| formula | symmetry | theory | result |
|---|---|---|---|
| orthorhombic Al3Sc4Si | Pmm2 | DFT (r2SCAN) | shear modulus 41.5 GPa; E 106 GPa; Poisson coefficient 0.28; theoretical density 2.94 g/cm^3; bulk modulus B 79.4 GPa; A^U 2.1 |
| KHgAsSe3 | P21/m | r2SCAN+rVV10 | atomic volume 26.9 A^3/atom |
| Rb5US5 | C2/m | r2SCAN+rVV10 shifted to the HSE06 gap | refractive index extrapolated to infinite wavelength 1.98; optical permittivity ε_opt 3.90; 589 nm refractive index 2.10; long-wavelength refractive-index anisotropy 0.014; birefringence at a wavelength of 589 nm 0.070; direct optical absorption onset E_onset at 1 μm⁻¹ 2.85 eV |
| orthorhombic IrNb6Rh5 | Immm | DFT (r2SCAN) | ε″ (interband, 0.5 eV) 48; ε″ (interband, 0.75 eV) 29; ε″ (interband, 1 eV) 20; ε″ (interband, 1.25 eV) 16; ε″ (interband, 1.5 eV) 18; ε″ (interband, 2 eV) 34 |